At the HSEsol level, InAg₄Na₁₉Ge₈Se₂₈ in P-1 shows a theoretical band-gap energy (incl. SOC) of 1.64 eV, a theoretical density of 4.11 g/cm³ and an energy above the convex hull of competing phases of 23 meV atom⁻¹.
According to r2SCAN+rVV10, W₂MgO₆ in P4₂/mnm has a volume of 10.8 A^3/atom.
According to DFT-r2SCAN, MnLiN in P4/mmm has a theoretical density of 3.78 g/cm³, an energy above the convex hull of competing phases of 238 meV atom⁻¹, an E_coh of 3.56 eV atom⁻¹ and a total density of states (TDOS) at E_F of 0.27 per eV per atom.
According to DFT-r2SCAN, ZrSi₂N₄ in P-3m1 has a ΔE_f of -1.20 eV atom⁻¹.
At the a search for surface states (r2SCAN) level, Al₂Mg₂GeTe₃ in P2₁ (face: (1 0 0)) shows a theoretical energy range of the band gap covered by surface states of 0.04 eV, a theoretical energy by which filled surface states extend into the bandgap of 0.00 eV and a theoretical in-gap extent of unoccupied surface states below the bulk CBM of 0.04 eV.
At the r2SCAN+rVV10 level, K28H26O in R3m shows a theoretical density of 1.53 g/cm³, an energy above the convex hull of competing phases of 26 meV atom⁻¹ and an E_coh of 1.96 eV atom⁻¹.
According to r2SCAN+rVV10, ordered Cs₀.₅Li₀.₅GaTeSe in P2₁/m has a magnetic moment per atom of 0.00 Bohr magnetons per atom.
According to DFT-r2SCAN, Al₃Ni₂Ca in P6/mmm (elements: metals) has a minimum swap energy ΔE_swap over pairs of unlike atoms of 0.69 eV.
According to DFT-r2SCAN, Be₁₃C₅N₂ in C2 has a theoretical density of 2.51 g/cm³, an energy above the convex hull of competing phases of 30 meV atom⁻¹ and an E_coh of 5.33 eV atom⁻¹.
At the HSE06+D3 level, chalcopyrite InAgSe₂ shows a magnetic moment per atom of 0.00 Bohr magnetons per atom.
According to DFT-r2SCAN, C40 TiSi₂ (22-43) has a surface energy σ of 1.85 J m-2.
At the DFT-PBEsol level, GeAs₂Te₅ in Pnma shows a volume of 36.6 A^3/atom.
At the DFT-r2SCAN level, Pr2NiZn in P21/m shows a bulk elastic modulus of 49 GPa.
At the r2SCAN+rVV10 level, NaHgAs7O18 in R3m shows a ΔE_f of -1.33 eV atom⁻¹.
At the DFT-r2SCAN level, TiNb7N12 in Pm shows a volume of 9.9 A^3/atom.
According to r2SCAN+rVV10, ScCsO₂ in R-3m has a bulk elastic modulus of 106 GPa.
At the DFT-r2SCAN level, Nb₄KSi₈N₁₆ in P-6m2 shows a magnetic moment per atom of 0.00 Bohr magnetons per atom.
According to HSE06+D3, In₂PbTe₄ in R-3m has a volume of 35.2 A^3/atom.
At the r2SCAN+rVV10 level, Zn₃RaO₄ in P3₁21 shows a bulk elastic modulus of 118 GPa.
According to r2SCAN+rVV10, MgAgPS₄ in I-4 has a magnetic moment per atom of 0.00 Bohr magnetons per atom.
According to DFT-r2SCAN, Al₃ZnCo₄ in Im-3m has a theoretical density of 7.03 g/cm³, an energy above the convex hull of competing phases of 50 meV atom⁻¹, an E_coh of 4.26 eV atom⁻¹ and a total density of states (TDOS) at E_F of 0.25 per eV per atom.
According to DFT-r2SCAN, KHfO3 in Pm-3m has a shear modulus of 71 GPa and a Young modulus of 183 GPa.
According to r2SCAN+rVV10, Bi₅Ba₄As₂ (100) in P2/m has a WF of 3.60 eV.
According to DFT-r2SCAN, Ga₁₃Tb₄ in Im-3m has a theoretical density of 7.85 g/cm³, an energy above the convex hull of competing phases of 47 meV atom⁻¹ and a total density of states (TDOS) at E_F of 0.49 per eV per atom.
At the r2SCAN+rVV10 level, GaAuF₈ in P-1 shows a theoretical density of 5.25 g/cm³, an energy above the convex hull of competing phases of 11 meV atom⁻¹ and an E_coh of 3.14 eV atom⁻¹.
At the DFT-HSE06 level, Cu2CdSiS4 in C2/m shows a theoretical minimum direct energy gap of 2.32 eV. When Cu2CdSiS4 (orthorhombic, Pmn21) is measured, the band gap is 2.45 eV.
At the r2SCAN+rVV10 level, ordered Hg₀.₅Cd₀.₅Te in R3m shows a shear modulus of 13 GPa and a Young modulus of 36 GPa.
At the DFT-r2SCAN level, Hg in P6/mmm shows a ΔE_f of 0.00 eV atom⁻¹.
At the DFT-r2SCAN level, the (001) surface of Zr2TiSi4SbSe in Amm2 (remark: on the first side of (001), next to Se and Zr) shows a r2SCAN activation energy for H₂ dissociation from the gas phase of 2.05 eV, an E_TS for H₂ dissociation in r2SCAN of 2.05 eV and a DFT-r2SCAN energy of side-by-side H₂ dissociation products of 1.77 eV.
According to r2SCAN+rVV10, K2Ba2O3 in R-3m has a bulk elastic modulus of 47 GPa.
At the DFT-r2SCAN level, In₂O₃ in R-3 shows a theoretical density of 7.01 g/cm³, an energy above the convex hull of competing phases of 41 meV atom⁻¹ and an E_coh of 4.47 eV atom⁻¹. When In2O3 (Ia-3) is measured, the cohesive energy is 4.46 eV per atom (heats of formation). When In2O3 (cubic Tl2O3 type, Ia-3) is measured, the density is 7.14 g/cm³.
According to DFT-r2SCAN, NaTaB3 in R-3m has a bulk elastic modulus of 105 GPa.